First-principles data

At the PBEsol level, Co$_{2}$NiRuSi$_{2}$ in P3m1, no. 156 shows a heat of formation of -0.5 eV/atom.

According to PET-OMat-S (machine-learned potential), MoPtS$_{6}$Ti in P3m1, no. 156 (remark: doubtful: it includes the strain energy of another functional's geometry) has a heat of formation of -0.7 eV/atom.

According to LDA, VGeO4 in I-4 has a heat of formation of -2.2 eV/atom.

According to r2SCAN, BPt$_{6}$Zr$_{2}$ in Fm-3m, no. 225 has a heat of formation of -0.8 eV/atom.

At the LDA level, Pt4RhCu5 in C2/m (remark: doubtful: it includes the strain energy of another functional's geometry) shows a heat of formation of 0.0 eV/atom.

According to PET-OMat-S (machine-learned potential), Ge$_{2}$Pt$_{2}$Ru$_{5}$Si$_{2}$ in P3m1, no. 156 has a heat of formation of -0.2 eV/atom.

According to r2SCAN, BaO$_{2}$Ta in C2/m, no. 12 has a heat of formation of -2.0 eV/atom.

At the WC level, ScMoN2 in R-3m (remark: doubtful: it includes the strain energy of another functional's geometry) shows a heat of formation of -1.3 eV/atom.

At the HSE06+D3(BJ) level, C$_{22}$H$_{24}$Te$_{4}$ in P-1, no. 2 (remark: doubtful: the cell isn't fully relaxed) shows a heat of formation of 0.0 eV/atom.

According to PBEsol, InN$_{2}$Zr$_{3}$ in P6$_{3}$/mmc, no. 194 has a heat of formation of -1.5 eV/atom.

According to SOGGA, AsBa$_{2}$Bi$_{2}$Ca$_{2}$Hg$_{2}$P in Cm, no. 8 has a heat of formation of -0.8 eV/atom.

At the r2SCAN level, InRuScTi in P4mm, no. 99 shows a heat of formation of -0.6 eV/atom.

According to PBEsol, KSTl in Pnma, no. 62 has a heat of formation of -0.7 eV/atom.

According to PBEsol, Mg2CdZn2Se5 in I-4m2 has a heat of formation of -0.9 eV/atom.

According to PBEsol, In$_{8}$Sn$_{3}$ in C2/m, no. 12 (remark: doubtful: the k-mesh, or the interpolation on it, may be too coarse) has a heat of formation of 0.0 eV/atom.

According to r²SCAN+rVV10, GaBSb2 in Aem2 has a heat of formation of 0.5 eV/atom.